Compound & Symmetry & Case & Theory & Remark & Result \\
\hline
Cu$_{3}$BiS$_{4}$ & P$\bar{4}$3m & - & PET-OMAD-S (machine-learned potential) & - & polycrystalline longitudinal sound velocity 4.051 km/s; transverse wave speed c$_{T}$ in a polycrystalline solid 1.469 km/s; Debye temperature from elastic wave velocities 183.9 K \\
LaCoPoO$_{6}$ & P312 & - & r2SCAN & - & average volume per atom 13.6 Å³ per atom \\
NiB$_{4}$ & R$\bar{3}$m & - & HISS+SOC & - & average DOS within approximately ±0.2 eV of the Fermi level 0.091 states/eV per atom \\
B20 ruthenium monosilicide & - & (001) in-plane biaxial strain of +2.25% & HSE06 & - & average volume per atom 13.1 Å³ per atom \\
KCuO & Cmcm & - & HSE06 & - & calculated E$_{g}$ (direct) 2.609 eV \\
CaY3Au4Li4 & Cm & - & PET-MAD-S 1.6 (machine-learned potential) & - & bulk modulus 55 GPa \\
TaNb$_{2}$Pt$_{3}$ & P4/mmm & - & MACE-MPA-0 (machine-learned potential) & without LO-TO splitting & maximum zone-center phonon frequency (no LO-TO splitting) 204 cm^-1 \\
K$_{2}$Li$_{3}$I$_{5}$ & C2/m & - & PBEsol & - & transverse wave speed c$_{T}$ in a polycrystalline solid 1.363 km/s; Debye temperature from elastic wave velocities 140.6 K \\
WGe5C6 & C222 & at 6 GPa & HSE06 & - & average volume per atom 12.0 Å³ per atom \\
ZnHgSe2 & P-4m2 & - & SCAN0 & - & calculated bandgap 1.57 eV \\
WMoTiC$_{3}$ & P$\bar{6}$ & - & PBEsol & - & average volume per atom 10.3 Å³ per atom \\
Mo$_{3}$B$_{4}$ & Immm & - & HSE12s & - & average DOS within approximately ±0.2 eV of the Fermi level 0.343 states/eV per atom \\